Calculated properties

r2SCAN run on LaPt2Zn4 (space group P42/mnm), neutral Ar interstitial, 28-atom cell finished: electronic density of states near the Fermi level (within about 0.4 eV) = 0.334 states/eV per atom
HSE06 run on Cd2Li2RbCsTe4 (space group C222, No. 21) finished: bulk modulus B0 = 18 GPa
OFR2 run on Ga6Pt4Ca (space group P-6m2, No. 187) finished: electronic density of states near the Fermi level (within about 0.4 eV) = 0.372 states/eV per atom
HISS run on CuAgMg4(100) (space group I422, No. 97), 9.7 Å thin film (remark: doubtful) finished: electronic density of states near the Fermi level (within about 0.2 eV) = 0.334 states/eV per atom
r2SCAN run on CrLaAs2(11-20) (space group R-3m, No. 166), 8.0 Å thin film finished: specific surface energy = 1.12 J/m²
PBEsol run on Al2CaTe4 (space group I422, No. 97) finished: formation energy = -0.74 eV atom⁻¹
PBEsol run on Sn2SrAs2(11-20) (space group R-3m, No. 166), 4.2 Å thin film finished: ionization energy = 3.71 eV
r2SCAN run on Cu5Ru(100) (space group C2/m, No. 12), 15.4 Å thin film finished: avg. NN distance rNN = 2.488 Å, distance between the top and bottom atomic planes of the slab = 13.95 Å, closest atom–atom distance = 2.456 Å
PBEsol+D3(BJ) run on AlInZr6 (space group Pm-3, No. 200), neutral vacant Al site (Va_Al), relative to the pure elements, supercell of 32 atoms finished: formation energy = 3.99 eV
PBEsol run on VMgO3 (space group Cmcm, No. 63) finished: calculated largest spacing between adjacent energy levels near the Fermi level = 2.389 eV, calculated energy gap between occupied and unoccupied states = 0.892 eV
r2SCAN+SOC run on Bi2Se3O10 (space group C2/c, No. 15), Au incorporated on the Se sublattice (Au_Se) (4-fold site), site fraction 1/6 finished: total spin magnetic moment of the cell = 2.913 Bohr magnetons, maximum site-projected spin moment = 0.438 Bohr magnetons, largest orbital moment magnitude on any atom = 0.018 Bohr magnetons
r2SCAN+SOC run on Ir5Pt (space group P4/mmm), (110) surface, 7.7 Å film finished: work function Φ = 5.62 eV